DFT results

Task: estimate the r²SCAN result for Al substituting for Si at the Σ9 (221)[1-10] symmetric tilt grain boundary in fluorite CoSi2 (0.79 solute atoms per nm²).
Answer: shortest Al-Co distance 2.42 Å, shortest Al-Si distance 2.65 Å, Bader charge of the Al solute 2.11 e and expansion normal to the boundary, relative to the clean one 0.02 Å